First-principles data

## Mg2CuAu4 (space group I4/mmm)
DFT-r2SCAN results
CIELAB lightness L*: 88
CIELAB a*: 0.00
b*: 4
metric chroma C*_ab: 4

## La2MgAg4Zn3 (space group P-4m2)
DFT-r2SCAN results
CIELAB lightness L*: 84
CIELAB a*: 0.00
b*: 11
metric chroma C*_ab: 11

## Mg4In3 (space group I4/mmm)
DFT-r2SCAN results
CIELAB lightness L*: 95
CIELAB a*: 0.00
b*: 0.00
metric chroma C*_ab: 0.00

## Zr12AlSn3 (space group P4/mmm, No. 123)
DFT-r2SCAN results
CIELAB lightness L*: 77
CIELAB a*: 0.00
b*: -2
metric chroma C*_ab: 2

## InSn4Te5 (space group Immm, No. 71)
r2SCAN+rVV10 results
CIELAB lightness L*: 88
CIELAB a*: 4
b*: 3
metric chroma C*_ab: 5

## ordered Hf0.75Zr0.25Pt3 (space group P4/mmm, No. 123)
DFT-r2SCAN results
CIELAB lightness L*: 79
CIELAB a*: 6
b*: -3
metric chroma C*_ab: 7

## Sr2AuZn4Ga3 (space group P-4m2)
DFT-r2SCAN results
CIELAB lightness L*: 84
CIELAB a*: -5
b*: 8
metric chroma C*_ab: 9

## SrAu10In (space group Pmmm, No. 47)
DFT-r2SCAN results
CIELAB lightness L*: 81
CIELAB a*: 3
b*: 7
metric chroma C*_ab: 7

## Ba3AgTl2 (space group Cmmm, No. 65)
DFT-r2SCAN results
CIELAB lightness L*: 81
CIELAB a*: -1
b*: 5
metric chroma C*_ab: 5

## FeNi4Ir (space group Cmmm, No. 65)
DFT-r2SCAN results
CIELAB lightness L*: 85
CIELAB a*: 0.00
b*: 2
metric chroma C*_ab: 2

## SrIrIn6 (space group Pmma, No. 51)
DFT-r2SCAN results
CIELAB lightness L*: 83
CIELAB a*: 1
b*: 2
metric chroma C*_ab: 2

## Ca4InSn3 (space group Pmm2)
DFT-r2SCAN results
CIELAB lightness L*: 74
CIELAB a*: -5
b*: -1
metric chroma C*_ab: 5

## CaAgAl4 (space group C2/m, No. 12)
DFT-r2SCAN results
CIELAB lightness L*: 86
CIELAB a*: 0.00
b*: 0.00
metric chroma C*_ab: 0.00

## Zr2V3Si (space group P63/mmc, No. 194)
DFT-r2SCAN results
CIELAB lightness L*: 78
CIELAB a*: 2
b*: 1
metric chroma C*_ab: 2

## Pd3BiP (space group Pnma, No. 62)
DFT-r2SCAN results
CIELAB lightness L*: 80
CIELAB a*: 2
b*: 3
metric chroma C*_ab: 4

## SrZnSbH (space group P4/nmm, No. 129)
DFT-r2SCAN results
CIELAB lightness L*: 69
CIELAB a*: 1
b*: -10
metric chroma C*_ab: 10

## Zr2Pd9Ga (space group P4/mmm)
DFT-r2SCAN results
CIELAB lightness L*: 83
CIELAB a*: -1
b*: 0.00
metric chroma C*_ab: 1

## La2Rh2Ir3B4 (space group Fmmm, No. 69)
DFT-r2SCAN results
CIELAB lightness L*: 76
CIELAB a*: 2
b*: 4
metric chroma C*_ab: 4

## Y5Ru4Cu (space group P4/mmm, No. 123)
DFT-r2SCAN results
CIELAB lightness L*: 76
CIELAB a*: -5
b*: 13
metric chroma C*_ab: 14

## ScZr4Te8 (space group R-3m)
r2SCAN+rVV10 results
CIELAB lightness L*: 61
CIELAB a*: 9
b*: 6
metric chroma C*_ab: 11

## Ba3Mg2Sn9 (space group Immm, No. 71)
DFT-r2SCAN results
CIELAB lightness L*: 81
CIELAB a*: 1
b*: 0.00
metric chroma C*_ab: 1

## ScTaNb4 (space group P-1)
DFT-r2SCAN results
CIELAB lightness L*: 81
CIELAB a*: 4
b*: 6
metric chroma C*_ab: 7

## Y3RuZn2 (space group P4/mmm, No. 123)
DFT-r2SCAN results
CIELAB lightness L*: 77
CIELAB a*: -2
b*: 7
metric chroma C*_ab: 7

## TiNi4Pt (space group F-43m, No. 216)
DFT-r2SCAN results
CIELAB lightness L*: 83
CIELAB a*: 1
b*: -1
metric chroma C*_ab: 1